DFT results

crystal & case & functional & remark & log10 of the uptake rate on Mo(110) over that on Si3N4 (250 °C) & log10 of the uptake rate on Mo(110) over that on Si3N4 (350 °C) \\
\hline
bare Mo(110) versus amorphous Si3N4 with 4.3 NH2 and 4.3 NH per nm² & initial uptake of bis(acetylacetonato)dioxomolybdenum after the inhibitor bis(dimethylamino)dimethylsilane (100 Pa; a full layer wherever it stays), precursor at 10 Pa & transition-state theory on optB88-vdW//r2SCAN+rVV10 (no better than guessing on published processes) & r2SCAN+rVV10 missed its lab check on sticking probabilities; first steps on ideal surfaces, not a film's selectivity; one patch of a glass that a learned potential made; the slab has a lower form; this approach missed its lab check on selectivity; uptake on Mo(110) may be too high; uptake on Si3N4 may be too low & -4.0 & -3.8 \\